First-principles data

| crystal | symmetry | system | functional | remark | result |
|---|---|---|---|---|---|
| Sc2Pd3Al | P-3m1 | - | r2SCAN meta-GGA | - | density of states within about 0.4 eV of the Fermi level 0.523 states/eV per atom |
| Zr2PS2 | R-3m | Se substituting for S, 1 in 14 | r2SCAN+SOC | - | density of states within about 0.4 eV of the Fermi level 0.331 states/eV per atom |
| TaMo2Se6 | Cm, #8 | - | HSE06+D3(BJ) | - | density of states within about 0.2 eV of the Fermi level 0.289 states/eV per atom |
| Hf3Mn2Ag(110) surface | P4/mmm, #123 | 6.6 Å film | WC | doubtful: it includes the strain energy of another functional's geometry | surface energy 2.24 J/m² |
| CdBe2HgTe4 | I-42m, #121 | - | DFT (PBEsol) | - | energy of formation -0.25 eV per atom |
| CdVO3 | Pnma | (100) surface, 7.1 Å film | PBEsol+DMFT | - | largest lasting moment of a d shell in the paramagnet 0.985 μB; largest instantaneous moment of a d shell 1.575 μB |
| Pt3Cu2 | P-3m1, #164 | - | SevenNet-0 (machine-learned potential) | without LO-TO splitting | top optical phonon 239 cm⁻¹ |
| Ga6AlInSe4S4 | Cm, #8 | - | HSE06+D3(BJ) | - | calculated band gap 2.03 eV |
| Zn2SnS4 | P-42m, #111 | - | SOGGA11 | - | hole mass (harmonic mean over directions) 0.793 m_e; median energy of the optical transitions 6.036 eV |
| Ag2CuSnS4 | I-4 | Bi substituting for Sn, 1 in 4 | r2SCAN+D3(BJ)-ATM | - | density of states within about 0.4 eV of the Fermi level 0.537 states/eV per atom |
| MgNiSi3 | C2/m, #12 | - | DFT (PBEsol) | - | lattice constant a 3.743 Å; lattice constant b 21.26 Å; lattice constant c 3.811 Å |
| Tl2CdGeS4 | I-42m, #121 | - | r2SCAN meta-GGA | - | lattice constant a 7.830 Å; lattice constant c 6.577 Å; density 5.947 g/cm³; mean distance to the nearest neighbour 2.537 Å; shortest distance between two atoms 2.239 Å |